{"compound": "trigonal Fe-Co-Al compound FeCo4Al", "space_group": "P3m1", "system": "(11-20)-oriented surface", "method": "r2SCAN", "surface energy per unit area [J m-2]": 2.4}
{"compound": "HoAlO3", "space_group": "Pnma", "system": "(120) surface", "method": "r2SCAN", "surface energy per unit area [J m-2]": 1.9}
{"compound": "monoclinic uranyl divanadate", "space_group": "P21/c", "system": "(110)-oriented surface", "method": "r2SCAN", "remark": "may be polar", "surface energy per unit area [J m-2]": 0.4}
{"compound": "AuCu3-type YIn3", "space_group": "Pm-3m", "system": "(111) surface", "method": "r2SCAN", "surface energy per unit area [J m-2]": 0.7}
{"compound": "orthorhombic Ce-Cu-Al compound CeCu4Al", "space_group": "Cmmm", "system": "(010)-oriented surface", "method": "PBEsol", "surface energy per unit area [J m-2]": 1.5}
{"compound": "tetragonal strontium neodymium aluminum oxide SrNd2Al2O7", "space_group": "I4/mmm", "system": "(001)-oriented surface", "method": "r2SCAN", "surface energy per unit area [J m-2]": 1.3}
{"compound": "orthorhombic magnesium rhodium boride Mg5Rh14B10", "space_group": "Fmmm", "system": "(111)-oriented surface", "method": "r2SCAN", "surface energy per unit area [J m-2]": 1.8}
{"compound": "tetragonal Ba-Pt-Zn compound BaPt2Zn9", "space_group": "I41/amd", "system": "(210)-oriented surface", "method": "r2SCAN", "surface energy per unit area [J m-2]": 1.0}